DFT results

triclinic intermetallic Ba2Sr2Ca3(100) surface (P-1), 7.7 Å thick layer by PBEsol → work function Φ 2.56 eV
tetragonal SrNi2Sb2 (strontium nickel antimonide) (P4/nmm), (100) facet, 4.5 Å thick layer by LDA → work function Φ 3.71 eV
intermetallic MgIn3Sn2, (010)-oriented slab, about 14 Å thick, orientation given in the ordered crystal's axes, with gallium in place of the outermost tin by LDA → work function Φ 4.34 eV
monoclinic intermetallic TiPt2Zn2(001) surface (C2/m), 8.8 Å thick layer by LDA → work function Φ 4.52 eV
hexagonal TiNiSi (titanium nickel silicide) (P-62m), (10-10) facet, 5.2 Å thick layer by r2SCAN → work function Φ 3.58 eV
intermetallic Sc2Pt5Zn, (100)-oriented slab, ~8 Å thick, indexed on the ordered crystal's axes by r2SCAN → work function Φ 3.96 eV
orthorhombic intermetallic BaPtPdAl2(110) surface (Cmme), 4.5 Å thick layer by r2SCAN+SOC → work function Φ 2.43 eV
tetragonal intermetallic Hf5Ru4Ni(110) surface (P4/mmm), 6.8 Å thick layer by HSE06 → work function Φ 4.31 eV
rhombohedral intermetallic PdAuBi6(11-20) surface (R-3), 7.0 Å thick layer by PBEsol → work function Φ 4.06 eV
hexagonal intermetallic Y3IrPd2Al3(10-10) surface (P-62m), 18.1 Å thick layer by PBEsol → work function Φ 3.09 eV
monoclinic Hf6CN5(100) surface (C2/m), 13.5 Å thick layer by PBEsol → work function Φ 2.24 eV
monoclinic Sc2Cr2CSi2(010) surface (C2/m), 8.6 Å thick layer by HISS → work function Φ 3.94 eV
orthorhombic ordered BaSn0.5Ge0.5(010) surface (Amm2), 10.3 Å thick layer by HSE06 → work function Φ 2.79 eV
body-centered tetragonal elemental tin(101) surface (I4/mmm), 15.4 Å thick layer by r2SCAN → work function Φ 4.06 eV [observed: Sn (phase not stated): work function = 4.4 eV (value at 0 K)]
Co2Ni3 (I4/mmm), (110) surface, 5.2 Å film by HSE06 (remark: doubtful: the run may have ended in a false, metastable or unconverged electronic or spin state) → work function Φ 4.44 eV
La3Ni2Ge2 (Immm), (100) surface, 4.3 Å film by r2SCAN → work function Φ 3.19 eV
Ba2GaSe (Cmcm), (001) surface, 9.1 Å film by HSE06 (remark: doubtful: this k-mesh is coarse for a metal) → work function Φ 2.07 eV
Ti4N5 (I4/m), (100) surface, 6.6 Å film by HSE06 → work function Φ 2.93 eV
tetragonal intermetallic HfZr2Cu(110) surface (P4/mmm), 4.4 Å thick layer by PBEsol → work function Φ 3.94 eV
Zr2Rh2Ag (P4/mbm), (100) surface, 11.2 Å film by HSE06 → work function Φ 3.79 eV
tetragonal intermetallic MoIr8(100) surface (I4/mmm), 4.1 Å thick layer by PBEsol → work function Φ 5.00 eV
TiPtAu, (001) film, about 8 Å thick (on the ordered crystal's own axes), with Cu for the outermost Au by HSE06 → work function Φ 4.84 eV
tetragonal intermetallic Ti4WCo3(110) surface (P4/mmm), 4.3 Å thick layer by HSE06 → work function Φ 4.15 eV
tetragonal intermetallic LaAg4Al2(100) surface (I4/mmm), 10.4 Å thick layer by PBEsol → work function Φ 3.98 eV
HfZr4C4 (I4/m), (001) surface, 9.3 Å film by PBEsol → work function Φ 3.70 eV
Mn3Fe3Ni4 (P4/mmm), (110) surface, 6.9 Å film by r2SCAN (remark: doubtful) → work function Φ 4.46 eV
U2Co2In (P4/mbm), (100) surface, 11.0 Å film by LDA → work function Φ 3.55 eV
ScPdNiGa (F-43m), (110) surface, 10.9 Å film by PBEsol → work function Φ 3.98 eV
Sc5Si3 (I4/mcm), (101) surface, 7.1 Å film by PBEsol → work function Φ 3.49 eV
tetragonal Ir3Si (iridium silicide) (I4/mcm), (101) facet, 6.6 Å thick layer by vdW-DF2 → work function Φ 5.13 eV
hexagonal Ti4SnC2Se(11-20) surface (P-6m2), 8.0 Å thick layer by LDA → work function Φ 4.09 eV
hexagonal intermetallic ZrTi5(10-10) surface (P-62m), 4.4 Å thick layer by LDA → work function Φ 3.59 eV